## Nb$_{6}$FeNi in #200
r²SCAN results
mean Nb Bader volume: 16.4 Å3
mean Fe Bader volume: 16.4 Å3
mean Ni Bader volume: 16.7 Å3

## Na$_{4}$CdU$_{3}$N$_{8}$ in #166
r²SCAN results
mean Na Bader volume: 8.9 Å3
mean Cd Bader volume: 16.6 Å3
mean U Bader volume: 15.6 Å3
mean N Bader volume: 16.5 Å3